Calculated properties

formula	symmetry	case	method	remark	result
diamond cubic elemental silicon	Fd-3m	Ta_Si, most favourable atomic arrangement for each defect charge	HSE06	-	defect relaxation volume for q = 0 10.4 Å^3; (dE_f/dε_∥)_min over orientations, (001) biaxial strain, tension positive, q = 0 -99 meV/%; maximum dE_f/dε over defect orientations for biaxial tensile strain in the (001) plane, charge state 0 -42 meV/%; dE_f/dε for uniaxial stress ∥ [110] (ε > 0 in tension, q = 0, min. over orientations) -46 meV/%; dE_f/dε for uniaxial stress ∥ [110] (ε > 0 in tension, q = 0, max. over orientations) -19 meV/%
wurtzite AlN	P63mc	B on Al's site next to B on Al's site, in its lowest form at each charge	DD-r²SCAN	the pair may not be bound; not checked against measurements	defect relaxation volume for q = 0 -19.9 Å^3; slope of the defect formation energy versus biaxial strain in the (001) plane (tensile positive) for charge state 0 419 meV/%; dE_f/dε for uniaxial stress ∥ [100] (ε > 0 in tension, q = 0, min. over orientations) 147 meV/%; dE_f/dε for uniaxial stress ∥ [100] (ε > 0 in tension, q = 0, max. over orientations) 150 meV/%
RhSi (rhodium monosilicide)	P213	off-center O on the Rh site	r2SCAN	-	ΔV_rel, 216-site supercell 0.1 Å^3; nearest defect atom–Si distance 1.82 Å; distance of the O defect atom from the centre of its site 1.09 Å; Bader charge of the O defect atom -1.74 e
Mo5Si3 (pentamolybdenum trisilicide)	I4/mcm	V_Si, Wyckoff position of multiplicity 8, site symmetry m.2m	r2SCAN	-	ΔV_rel, 128-site supercell -5.0 Å^3
CaF2	Fm-3m	vacancy of Ca, in its lowest form at each charge	r2SCAN	not checked against measurements	trace of the relaxation volume tensor for q = -2, EF at the VBM 16.6 Å^3; defect relaxation volume in charge state -2 at EF = E_CBM -4.9 Å^3; rate of change of the formation energy with equibiaxial tensile strain in (001), charge -2, Fermi level at the top of the valence band -134 meV/%; first derivative of the defect formation energy with respect to tensile strain, [110] uniaxial stress, q = -2, Fermi level pinned at the top of the valence band -35 meV/%
BN	F-43m	C on N's site next to a vacancy of N, in its lowest form at each charge	HSE06	not checked against measurements	trace of the relaxation volume tensor for q = +2, EF at the VBM 6.1 Å^3; defect relaxation volume in charge state +2 at EF = E_CBM 7.1 Å^3; min. slope of formation energy vs. (001) biaxial tensile strain across orientational variants of the defect, q = +2, EF = VBM -267 meV/%; biaxial strain coefficient of the defect formation energy ((001) plane, tensile positive), highest value over all orientations, charge state +2, Fermi energy at the valence-band edge -184 meV/%; rate of change of the formation energy with uniaxial-stress tensile strain along [110], q = +2, Fermi energy at the valence band edge, lowest value over orientations -143 meV/%; maximum strain derivative of the defect formation energy over orientations, uniaxial tension along [110], charge state +2, Fermi level at the VBM -66 meV/%
alpha-Al2O3	R-3c	interstitial F, in the lowest form on its migration path	PBEsol	a rival form or path lies close; not checked against measurements	trace of the relaxation volume tensor for q = +1, EF at the VBM 11.9 Å^3; defect relaxation volume in charge state +1 at EF = E_CBM 20.1 Å^3
monoclinic gallium sesquioxide	-	W_Ga, most favourable atomic arrangement for each defect charge	DD-r²SCAN	not checked against measurements	trace of the relaxation volume tensor for q = +1, EF at the VBM 5.7 Å^3; defect relaxation volume in charge state +1 at EF = E_CBM 12.9 Å^3